## CuIn5S4Se4 (Cmm2)
PBE+U results
calculated energy gap between occupied and unoccupied states: 0.165 eV